Computed values

At the r2SCAN+rVV10 with HSE06 band edges level, Se vacancy in Ge2TeSe (space group R3m) (remark: further charges may be stable) shows a (-/0) acceptor level above the valence band of 0.01 eV, a (-/0) acceptor level below the conduction band of 0.44 eV, a (2-/-) double acceptor level above the valence band of 0.04 eV and a (2-/-) double acceptor level below the conduction band of 0.41 eV.
According to r2SCAN, the (11-1) surface of V2S3 (space group P-1) (ending in 3 S over 4 V) has a shift of the outer S atoms toward the vacuum, relative to the slab midplane of 0.09 angstrom.
At the HSE06 level, P vacancy in Sb4(P2Se6)3 (space group P21/c) (site 4e at 0.25 0.65 0.69) shows a (-/+) transition level above the valence band of 1.21 eV and a (-/+) transition level below the conduction band of 0.86 eV.
According to r2SCAN, the (103) surface of Sr2IrO4 (space group I4/mmm) (ending in half a plane of O over Sr) has a scalar surface stress ½ Tr f (positive if tensile) of 0.1 N/m.
At the r2SCAN with HSE06 band edges level, Al on Be's site in Zn3BeS4 (space group I-42m) (in the growth that favours it most) (remark: further charges may be stable) shows a midgap formation energy of -0.10 eV.
At the r2SCAN level, an excess electron self-trapped as a small polaron in strontium tin oxide (space group Imma, #74) (remark: The perfect crystal gains by a distortion that a defect or a carrier set off in another calculation, so it is probably unstable at 0 K, and these numbers are for the undistorted form; no self-trapped carrier was found) shows a self-trapping energy EST of 0.00 eV.
At the r2SCAN+rVV10 level, the Ba₁₀Bi₄O₃(101) surface (space group I4/mmm, #139) (terminated by a half-occupied layer of BaO, with Ba, BaO and Ba beneath) shows an electron work function of 2.48 eV.
According to r2SCAN, the (100) surface of Hf7ZrO16 (space group P-1) (ending in 2 O over 2 O and HfZrO2, from the bulk band edges) has an electron affinity (EA) of 1.78 eV.
According to r2SCAN with HSE06 band edges, a Be vacancy defect in ZnBeSi₂N₄ (space group I4̄, #82) (remark: further charges may be stable) has a (2-/-) double acceptor level above the valence band of 2.04 eV and a (2-/-) double acceptor level below the conduction band of 2.75 eV.
According to r2SCAN with HSE06 band edges, interstitial S in Lu₅GaS₉ (space group P1̄, #2) (remark: further charges may be stable) has a zero-phonon line energy E_ZPL for capture of a hole by the defect with charge -2 of 2.10 eV, a relaxation energy for hole capture in charge state -2 of 0.81 eV, an avg. phonon energy (h⁺ capture at q = -2) of 31 meV, a lower-bound Huang-Rhys factor for capture of a hole by the defect with charge -2 of 26.4, a classical barrier for nonradiative hole capture in charge state -2 of 0.51 eV and a peak photon energy emitted if hole capture by the -2 charge state is radiative of 1.29 eV.
At the r2SCAN level, a single vanadium impurity atom in Er₂Ni₂Al (space group Immm, #71) (remark: it replaces Al; with a chemical potential of -1.07 eV for the replaced atom) shows a heat of solution ΔH_sol from the pure element of 0.68 eV.
At the RPA+ on r2SCAN's orbitals level, migration of the P_{Si}–Vac_{Si} pair in 4H-carborundum (singly positive) (remark: The program warned of excitonic_instability at the lowest form or on the highest hop, so an electronic state may not be the lowest; At the highest saddle the closed shell isn't the lowest electronic state; If the spin changes on the way, to 2 unpaired electrons, the barrier in r2SCAN could be as low as 5.53 eV; If the spin changes on the way, to 2 unpaired electrons, the barrier in HSE06 could be as low as 6.24 eV; r2SCAN's gap at that k-point is only 0.26 eV in one structure, and the RPA is unsure at small gaps; this method missed its lab check) shows a migration energy barrier Em within the (0 0 1) plane of 6.42 eV.